{"compound": "SnSiO4", "space_group": "#173", "system": "(0001) in-plane biaxial strain of -2%", "method": "DFT-PBE", "computed smallest direct gap [eV]": 3.064}
{"compound": "quartz-type AlAsO4", "system": "same cell size and shape as AlPO4", "method": "DFT-PBE", "computed smallest direct gap [eV]": 4.227}
{"compound": "brookite TiO2", "space_group": "#61", "system": "shear strain of +1.8% between the [010] and [001] directions", "method": "DFT-HSE06", "computed smallest direct gap [eV]": 3.802, "experiment": "unstrained TiO2 (brookite, Pbca): band gap = 3.2 eV"}
{"compound": "KAuS5", "space_group": "#72", "system": "shear strain of +1.2% between the [010] and [001] directions", "method": "GLLB-SC", "computed smallest direct gap [eV]": 3.223}